Compound  Symmetry  Case  Functional  Remark  Result
bare Ru(0001)  -  reaction Ru(cymene)(chd) → C16H21Ru* + H* (by C-H scission; Ru(cymene)(chd) = (1,3-cyclohexadiene)(p-cymene)ruthenium) at a full inhibitor layer of bis(dimethylamino)dimethylsilane (bound by SiMe2(NMe2)2 → SiC6H17N2* + ½ H2; 1.9 per nm²), less one molecule per cell,, 1.57 nm² cell  r2SCAN+rVV10  -  partial charge of the reacting Ru atom at the transition state from Bader analysis 0.10 e; partial charge of the reacting C atom at the transition state from Bader analysis -0.27 e; partial charge of the reacting H atom at the transition state from Bader analysis -0.06 e
hexagonal Hf$_3$Al$_3$C$_5$  P6$_3$/mmc  r2SCAN lattice parameters and atomic positions  LAK  -  Sharvin conductance per unit area through the (0001) plane 0.0322 ×10¹⁵ S/m²; Sharvin conductance per unit area through the (10$\bar{1}$0) plane 0.287 ×10¹⁵ S/m²; Sharvin conductance per unit area through the (11$\bar{2}$0) plane 0.286 ×10¹⁵ S/m²; Sharvin conductance per unit area through the (10$\bar{1}$1) plane 0.285 ×10¹⁵ S/m²
rutile titanium(IV) oxide  -  F$_{\mathrm{O}}$-F$_{\mathrm{O}}$ associate, charge +2, atom: O with 3 Ti at 1.82 to 2.02 Å, 3.9 Å from the defect  HSE06 ΔSCF on r2SCAN geometries  such values missed their lab check  ΔBE(O 1s) vs. defect-free bulk 0.30 eV
Pca2₁ ZrO$_2$ with 6.25% Gd on cation sites, compensated by vacancies on 1.56% of O sites  -  fully relaxed, single Zr$_{30}$Gd$_2$O$_{63}$ SQS  LDA  not checked against measurements  bulk modulus (Voigt–Reuss–Hill average) 224 GPa; shear modulus G (VRH) 96 GPa
gaseous methanesulfonic acid (MeSO3H)  -  C atom (bonded to 3 H and S), isolated molecular species  r2SCAN+rVV10  -  d(C–H) 1.09 Å; d(C–S) 1.77 Å
solid Ga2(C10H22N2O2)(Me)4 (C10H22N2O2 has SMILES CC(C)(C)N([O-])CCN([O-])C(C)(C)C)  -  molecular crystal, space group C2/c, 2 formula units per primitive cell  rev-vdW-DF2  this method missed its lab check on differences between like compounds; this functional's sublimation energies depend on the pseudopotentials  sublimation energy at 0 K without ZPE 116.8 kJ mol⁻¹; subl. enthalpy (298 K, ΔE$_{static}$ − 2RT approximation) 111.9 kJ mol⁻¹; E(unrelaxed isolated molecule) − E(crystal per molecule) 122.1 kJ mol⁻¹; negative of the monomer deformation energy in the crystal (−E$_{def}$) -5.3 kJ mol⁻¹
the gas-phase dissociation InCl3(NH3) → InCl2(NH3) + Cl  -  -  r2SCAN-D4//ωB97X-D3(BJ)  not checked against measurements  ΔE$_{diss}$(0 K) 3.93 eV
one Al atom on free-standing pristine graphene, at 6% biaxial tension  -  -  rev-vdW-DF2 on r2SCAN+rVV10 geometries  the same calculation in r2SCAN+rVV10 missed its lab check  E$_{ads}$ at the most favorable site, referenced to the isolated atom, positive for binding 1.59 eV; energy at the top of the pass-through barrier, relative to the atom far from the sheet 4.56 eV
gas-phase DEA reaction POI + e⁻ → PI⁻ + O  -  -  B2GP-PLYP-D3(BJ)//ωB97X-D3(BJ)  not checked against measurements  thermochemical threshold at 0 K 4.85 eV
bare W(100)  -  one impact of a neutral 8 eV He atom, incident along the normal, on a line that passes 0.81 Å from W at the top and 1.67 Å from W 1.5 Å below the top, slab at 0 K, at the moment of the greatest force on the projectile  r²SCAN  not checked against measurements; one trajectory, not a mean  potential energy referenced to the undisturbed surface and a distant projectile 5.78 eV
a-SiO$_2$ surface at a coverage of 4.1 Si-CH$_3$ nm⁻²  -  etch step (*O)3Si(CH3) + HF(g) + NH3(g) → (*O)2SiF(CH3) + *OH + NH3(g) (HF breaking the Si-O back bond, with NH3 as the proton's relay), at the silicon atom originally bound to oxygen at 1.62, 1.64 and 1.67 Å and to carbon at 1.85 Å, with the 1.62 Å bond being cleaved, 1.45 nm² slab model  HSE06-D3(BJ)//r2SCAN+rVV10  not checked against measurements; may include the release of crowding strain; one patch of a glass that a learned potential made; one site of one small amorphous model  E(separated products) − E(separated reactants) -0.07 eV; reaction energy from separated reactants to adsorbed products -0.59 eV
polar AbA BcB configuration of parallel bilayer MoSe$_2$  -  sites labeled bottom to top, uppercase for anions, carriers induced equally by top and bottom gates, Fermi-Dirac occupations at 300 K, frozen geometry  rev-vdW-DF2  not checked against measurements  proportion of carriers residing in layer 1 from the bottom for a total sheet hole density of 3×10¹³ cm⁻² 0.47; proportion of carriers residing in layer 2 from the bottom for a total sheet hole density of 3×10¹³ cm⁻² 0.53; proportion of carriers residing in layer 1 from the bottom for a total sheet hole density of 1×10¹³ cm⁻² 0.47; proportion of carriers residing in layer 2 from the bottom for a total sheet hole density of 1×10¹³ cm⁻² 0.53; proportion of carriers residing in layer 1 from the bottom for a total sheet hole density of 0.3×10¹³ cm⁻² 0.47; proportion of carriers residing in layer 2 from the bottom for a total sheet hole density of 0.3×10¹³ cm⁻² 0.53